{"formula": "amorphous 1:4:1 indium-gallium-zinc oxide", "case": "In atom (neighbours O at 2.03, 2.13, 2.22, 2.26, 2.41 and 2.41 Å; nearest metal Ga at 3.00 Å), pristine, quenched model 4", "xc": "r2SCAN meta-GGA", "remark": "not checked against measurements; a learned potential made the glass", "In 1s XPS binding energy shift (initial-state approximation) referenced to the mean of all In sites in the defect-free film [eV]": 0.43}
{"formula": "amorphous In-Ga-Zn oxide (In:Ga:Zn = 3:1:1)", "case": "In atom (bonded to 4 O and 1 H; to 5 O without the defect; 1.80 Å from the defect) at an O vacancy with one H 2.1 Å away (charge -1; as H on metal; the missing O was bonded to 1 In and 3 Zn; the metals nearest to the vacant site are Zn at 1.6 Å, Zn at 1.9 Å, In at 2.0 Å, Zn at 2.7 Å and Zn at 3.3 Å)", "xc": "r2SCAN meta-GGA", "remark": "not checked against measurements; a learned potential made the glass; it may ionize in a larger cell; metals trap two of the electrons, and in HSE06 such forms are almost never as stable as charge +1; without the cell's charged background, about 0.2 eV higher per unit of positive charge; with the core hole its sign may differ", "In 1s XPS binding energy shift (initial-state approximation) referenced to the mean of all In sites in the defect-free film [eV]": 0.59, "change in the atom's initial-state In 1s binding energy on introducing the defect [eV]": 0.16}